Calculated properties

r²SCAN+D3(BJ)-ATM predicts that a two-dimensional crystal of YPSe4 in P-1 (1L) has a ΔHf of -0.95 eV atom⁻¹.